First-principles data

[LAK] LaNiAl3 in I-4m2 (remark: doubtful: it includes the strain energy of another functional's geometry): formation energy per atom = -0.5 eV atom⁻¹
[DFT-PBEsol] In2BrCl in Pm: calculated energy band gap = 0.7 eV
[MACE-MPA-0 (machine-learned potential)] Na4AuIBrCl in P2/m, -1.6% uniaxial strain along [001]: mean atomic volume = 28 Å³/atom
[TASK] TaCo2B2 in I4/mmm, (110) plane strained biaxially by -1.5%: density of electronic states g(E) within roughly 0.2 eV on either side of the Fermi level = 0.443 states/eV per atom
[DFT-PBEsol] NaScTiPbO6 in R3: formation energy per atom = -2.4 eV atom⁻¹
[r2SCAN+D3(BJ)] BiGaSeO6 in P312, on the lattice of BiGaTeO6: calculated energy band gap = 2.0 eV
[DFT-PBEsol] SrAg2PbCl6 in R-3: electron band mass = 0.70 m_0
[PET-OMat-S (machine-learned potential)] TiIr2Ga in Fm-3m, lattice parameters set to MnIr2Ga values (remark: without LO-TO splitting): ω_max(Γ) = 243 1/cm
[hybrid DFT (HSE06)] Bi2Te2Se in P21/m: calculated energy band gap = 0.8 eV [expt.: Bi2Te2Se (R-3m): band gap = 0.3 eV (n-type)]
[DFT-PBEsol] MgWCl6 in R-3: C33 = 65.36 GPa, C44 = 24.92 GPa, Voigt-Reuss-Hill Poisson ratio ν_VRH = 0.217, aggregate compressional wave velocity VP = 3.783 km s⁻¹, vt (polycrystal) = 2.275 km s⁻¹, elastic Debye temperature θD = 267.2 K
[DFT-PBEsol] Ca2STe in R3m (remark: without LO-TO splitting): ω_max(Γ) = 255 1/cm
[hybrid DFT (HSE06)] Zr2NbIr2 in Immm: lowest zone-center optical phonon frequency (negative if imaginary) = 67.05 1/cm